Computed values

Formula	Case	Functional	Remark	Valence-band shift ΔEv relative to the undoped crystal, aligned at the host cores [eV]	Bloch character retained by the valence band edge [%]	Nb contribution to the valence band maximum [%]	Valence band edge spin splitting (minority minus majority) [eV]	Conduction-band shift ΔEc relative to the undoped crystal, aligned at the host cores [eV]	Bloch character retained by the conduction band edge [%]
InGaZnO4 (space group R3m) with 6.25% Nb substitution on the Ga sublattice (7.7×10²⁰ cm⁻³)	gallium and zinc occupying different crystal layers, neutral dopant superlattice, r2SCAN cell parameters of the undoped host, site symmetry m (Cs), SOC excluded	TASK on r2SCAN geometries	not checked against measurements; another form is close in energy, and other methods may prefer it	-0.030	96	0.1	0.004	0.004	98